r2SCAN+SOC predicts that a neutral vacant Mo site (site 2 of 3) in WMo₃N₂ (tungsten molybdenum nitride) in P4̄m2, #115 (24-atom supercell, elemental reference states) (remark: doubtful: it includes the strain energy of another functional's geometry) has a formation energy of 1.24 eV.
DFT-PBEsol gives a neutral Sc-on-Ru antisite defect in Ge2 Ru3 Sc3 Si1 in P6̄2m, #189 (27-atom supercell, elemental reference states) a formation energy of 1.29 eV.
rVV10 gives a neutral S vacancy (site 7 of 8) in Nb3WS8 in Cm (36-atom cell, from the pure elements) a formation energy of 2.51 eV.
DFT (r2SCAN) gives a neutral vacant Ti site (6-fold site) in HfTi₂VO₈ (hafnium titanium vanadium oxide) in Cm, #8 (36-atom supercell, elemental reference states) a formation energy of 10.47 eV.